Calculated properties

formula, symmetry, case, functional, remark, result
GeKLaSe4, "P2_1, No. 4", "neutral lanthanum vacancy (V_La), 28-atom cell", mBEEF, -, theoretical widest DOS gap near the Fermi level EF 1.884 eV; theoretical energy separation between the highest filled and lowest empty states 0.000 eV
Cu2Pd2Pt, "Pm, No. 6", -, HISS, -, theoretical E_gap 0.00 eV
AlAs2Zr6, -, "(10-10)-oriented slab, about 13 Å thick (on the ordered crystal's own axes), with Hf for the outermost Zr", GGA-PBEsol, -, mean nearest-neighbour distance 2.754 Å; distance between the outermost atomic planes 10.85 Å; nearest-neighbor distance between a substituted site and the rest of the film 2.791 Å
KHS, Cmcm, "(100) surface, 9.3 Å film", HSE, -, theoretical E_gap 4.19 eV
Ge4Se2SnTe3(11-20), "R3m, No. 160", 6.2 Å film, r²SCAN, doubtful: the cell's symmetry or starting geometry may have kept it from a lower structure, conduction band minimum below the vacuum level 4.26 eV
La4Pd3PtSi4, C2, -, AM05, -, average DOS within approximately ±0.4 eV of the Fermi level 0.666 states/eV per atom
Fe2GaB2, Cmmm, -, r²SCAN, -, cell volume per atom 9.2 A^3/atom
MnNb2Ta2, "I4/mmm, No. 139", "titanium at the tantalum position (Ti_Ta), 1 in 10", PET-OMAD-S (machine-learned potential), -, substitution energy -0.03 eV
Ca3Mg4, "I4/mmm, No. 139", -, OFR2, doubtful, average DOS within approximately ±0.2 eV of the Fermi level 0.559 states/eV per atom
N3V4(100), "I4/mmm, No. 139", 4.0 Å film, HSE, -, average DOS within approximately ±0.2 eV of the Fermi level 0.274 states/eV per atom
AlCNb2 MAX phase, -, "silver at the aluminum position (Ag_Al), 1 in 8", r²SCAN, -, average DOS within approximately ±0.4 eV of the Fermi level 0.393 states/eV per atom
NbNiTa(110), "Fmmm, No. 69", 4.2 Å film, HSE12s, -, work function φ 4.01 eV